At the HSE06 + transition-state theory with a kT/h prefactor level, a Si dangling bond (backed by two Si and one Ge, a centre of the Pb family) near the interface of SiO2 on strained Si0.75Ge0.25(001), lattice-matched in-plane to Si (0.9 Å into the Si0.75Ge0.25 from interface 1, total charge 0, reaction: Si• + H2S → Si-SH + H) (remark: one path at one site in one model; the bonds that change differ from those named; the released atom ends up bonded, not free; an end point may not be fully relaxed; not checked against measurements) shows a log10 of the forward rate constant (s⁻¹) from the ZPE-corrected barrier at 125 °C of 8.8, a log10 of the forward rate constant (s⁻¹) from the ZPE-corrected barrier at 400 °C of 10.7, a log10 of the ZPE-corrected reverse rate constant in s⁻¹ at 125 °C of 3.2 and a log10 of the ZPE-corrected reverse rate constant in s⁻¹ at 400 °C of 7.4.

At the RPBE + transition-state theory with a kT/h prefactor level, a Si dangling bond (backed by two Si and one O) near the interface of HfO2/SiO2 on Si(001) (model 2) (0.5 Å into the Si from interface 1, the upper (001) face of Si against SiO2, total charge 0, reaction: Si• + H2O → Si-OH + H) (remark: one path at one site in one model; the released atom ends up bonded, not free; not checked against measurements) shows a log10 of the forward rate constant (s⁻¹) from the ZPE-corrected barrier at 125 °C of 10.2, a log10 of the forward rate constant (s⁻¹) from the ZPE-corrected barrier at 400 °C of 11.5, a log10 of the ZPE-corrected reverse rate constant in s⁻¹ at 125 °C of -8.8 and a log10 of the ZPE-corrected reverse rate constant in s⁻¹ at 400 °C of 0.3.

According to r2SCAN + transition-state theory with a kT/h prefactor, an unbroken Si–Si bond near the interface of SiO2 with relaxed Si0.5Ge0.5(001) (0.7 Å into the Si0.5Ge0.5 from interface 2, total charge +1, reaction: Si-H-Si → Si-Si + H on a nearby anion) (remark: one path at one site in one model; not checked against measurements) has a log10 of the forward rate constant (s⁻¹) from the ZPE-corrected barrier at 125 °C of -9.6 and a log10 of the forward rate constant (s⁻¹) from the ZPE-corrected barrier at 400 °C of -0.2.

According to HISS + transition-state theory with a kT/h prefactor, a regular Si-O bond near the interface of HfO2 on Si(001) (0.4 Å into the Si from interface 1, the upper (001) face of Si against HfO2, total charge 0, reaction: Si-O + H2 → Si-H + H-O) (remark: one path at one site in one model; not checked against measurements) has a log10 of the forward rate constant (s⁻¹) from the ZPE-corrected barrier at 125 °C of -16.2 and a log10 of the forward rate constant (s⁻¹) from the ZPE-corrected barrier at 400 °C of -4.1.

According to HSE06 + transition-state theory with a kT/h prefactor, a threefold-coordinated In atom (two P neighbors, one O neighbor, one dangling bond) near the Al2O3/In-terminated InP(001) interface (0.5 Å into the InP from interface 1, the upper cation-terminated (001) face of InP against Al2O3, total charge 0, reaction: In-H → bare In + H on a nearby anion) (remark: one path at one site in one model; not checked against measurements) has a log10 of the forward rate constant (s⁻¹) from the ZPE-corrected barrier at 125 °C of 1.1, a log10 of the forward rate constant (s⁻¹) from the ZPE-corrected barrier at 400 °C of 6.2, a log10 of the ZPE-corrected reverse rate constant in s⁻¹ at 125 °C of 8.5 and a log10 of the ZPE-corrected reverse rate constant in s⁻¹ at 400 °C of 10.5.